First-principles data

compound; symmetry; system; functional; result
Al5PSbAs3; Cm; -; PET-OMat-S (machine-learned potential); "Hill shear modulus 38.52 GPa; Young's modulus (Voigt–Reuss–Hill average) 96.57 GPa; frequency of the highest optical mode at Γ in the computed cell 407.4 cm⁻¹; ΔE_mix vs. Imm2 Al5PAs4 and Imm2 Al5PSb4 12.56 meV/atom; Poisson's ratio (Voigt–Reuss–Hill average) 0.253; empirically estimated Vickers hardness 5.817 GPa"
Sn2SSe; P21/m; sheet, 2 layers; PBE0@PBE; VBM depth below vacuum 4.8 eV
lutetium diboride; -; (11-20) film, about 10 Å thick, with scandium in place of the outermost lutetium; PBEsol; work function φ 3.8 eV
Al5P3As2; Imm2; (010) surface, 9.8 Å film; PBEsol; electron affinity (EA) 4.7 eV
Ir4ZnAlB4; C2/m; -; r²SCAN; volume 11 Å³ per atom
WSeTe; P63mc; As_{Se} defect, 1-in-8 replacement; rVV10; "lattice parameter a 3.487 Å; cell parameter along the c axis 13.51 Å; avg. dopant–NN distance (3 neighbors) 2.563 Å; volume change per atom -0.485 %"
NiAgCu2; I-4m2; (100) surface, 7.4 Å film; r²SCAN; surface energy 1.6 J/m²
CsCl-type ruthenium aluminide (110) surface; -; d_slab = 10.5 Å; PBE; work function φ 4.7 eV